Computed values

With r2SCAN ΔSCF on HSE06 geometries, we obtain for an O atom (bonded to 3 Si at 1.76 to 1.79 Å; 2.4 Å from the defect's centre; 1.3 Å into the amorphous SiO2 from the interface at the N face (000-1) of GaN) at an O vacancy (charge +2; 2.7 Å into the amorphous SiO2 from the interface at the N face (000-1) of GaN) in a stack of SiO2 on the polar faces of GaN (remark: atoms' shifts narrowly missed their lab check; one small model of the interface) a ΔE_B(O 1s) referenced to the average line position inside the a-SiO2 layer without the defect of 2.51 eV.

Calculations on an O atom (neighbours Ga at 1.99 Å (which has 5 O), Zn at 2.03 Å (4 O), Zn at 2.03 Å (4 O), In at 2.22 Å (5 O); 2.44 Å from the defect) at an O vacancy holding one H (charge +1; as H on metal; the missing O was bonded to 3 In and 1 Zn; nearest metals In at 2.0 Å, In at 2.1 Å, Zn at 2.5 Å, In at 2.6 Å and Zn at 3.2 Å) in amorphous phase of In-Ga-Zn-O with 2:1:3 cation stoichiometry with LAK ΔSCF on r2SCAN geometries (remark: not checked against measurements; a learned potential made the glass; without the cell's charged background, about 0.2 eV higher per unit of positive charge) yield a ΔE_B(O 1s) with respect to the pristine-film O average of 0.02 eV.

Calculations on an O atom (bonded to C, and to 2 La of the surface) of intact adsorbed acetic acid on bare hexagonal La2O3(0001) (coverage 0.83 per nm²) with r2SCAN ΔSCF on r2SCAN+rVV10 geometries (remark: not checked against measurements; at best metastable, as a reacted form is lower; a little less sure, as it converged slowly) yield an E_B(O 1s) − E_B(O 1s, O bonded to C in AcOH gas) of -3.29 eV and a screening contribution to the O 1s binding energy shift with respect to O bound to C in gaseous AcOH of -2.13 eV.

Calculations on an added O atom (bonded to 2 Si at 1.62 Å with an angle of 162°; 3.5 Å into the Si from the Si/SiO2 interface at the channel's upper face) at interstitial O (charge 0; 3.5 Å into the Si from the Si/SiO2 interface at the channel's upper face) in a stack of HfO2/SiO2 on Si(001) with r2SCAN ΔSCF on HSE06 geometries (remark: atoms' shifts narrowly missed their lab check; one small model of the interface; includes this model's interface dipole) yield an O 1s core-level shift relative to the mean binding energy inside the defect-free amorphous SiO2 on the channel's upper face of -1.46 eV.

With HSE06 ΔSCF, we obtain for an O atom (bonded to 1 H at 0.96 Å and 2 Hf at 2.15 to 2.25 Å; bonded to the added H; 1.0 Å into the amorphous HfO2 from the interface) at an O vacancy with added NH (charge +6; 0.7 Å into the amorphous In3GaZn2O8 from the interface) in a stack of amorphous HfO2 on amorphous In3GaZn2O8 (remark: atoms' shifts narrowly missed their lab check; one small model of the interface; includes a wider rearrangement of the stack; atoms move off their sites; the passivant doesn't stay bonded at the defect; a lower structure may be missing) a ΔE_B(O 1s) referenced to the average line position inside the a-HfO2 layer without the defect of 2.33 eV.

Calculations on an O atom (bonded to 2 Si at 1.61 to 1.67 Å with an angle of 135°; 3.3 Å from the defect's centre; 0.8 Å into the amorphous SiO2 from the interface) at a Si dangling bond (backed by three Si) (charge -1; 0.5 Å into the Si from the interface) in a stack of SiO2/Si(001) under 1.5% biaxial compressive strain with PBEsol ΔSCF on HSE06 geometries (remark: atoms' shifts narrowly missed their lab check; one small model of the interface) yield a ΔE_B(O 1s) referenced to the average line position inside the a-SiO2 layer without the defect of -1.61 eV, an initial-state O 1s CLS vs. the mean line of the defect-free a-SiO2 interior of -0.55 eV and a final-state contribution to the O 1s core-level shift relative to the mean line inside defect-free amorphous SiO2 of -1.06 eV.

Calculations on an O atom (bonded to 3 Hf at 2.01 to 2.12 Å; 2.6 Å from the defect's centre; 3.5 Å into the monoclinic HfO2(001) from the electrode's outer plane) at interstitial O (1.9 Å into the monoclinic HfO2(001) from the electrode's outer plane) in a stack of metal-insulator-metal stack (monoclinic HfO2(001), Ti3AlC(001) electrodes) with LAK ΔSCF on r2SCAN geometries (remark: atoms' shifts narrowly missed their lab check; one small model of the interface; the stack's own moments are left out) yield an O 1s chemical shift relative to the same atom in the absence of the defect of -0.04 eV.

Calculations on an O atom (bonded to C and Si, and to Si of the surface; O-C 1.44 Å, O-Si 1.92 Å, O-surface Si 1.75 Å) of intact adsorbed Si(nPr)(OMe)3 on dried a-SiO2 with strained, exposed Si atoms and 1.4 free OH groups per nm² (coverage 0.69 × 10¹⁴ cm⁻²) with HSE06 ΔSCF on r2SCAN+rVV10 geometries (remark: not checked against measurements; one small patch, and a learned potential made the glass; the surface is metastable, as it has a lower form) yield a core-level O 1s binding-energy shift (relative to O bonded to C and Si in gaseous Si(nPr)(OMe)3, 1.42 and 1.64 Å from its heavy neighbours) of 1.62 eV.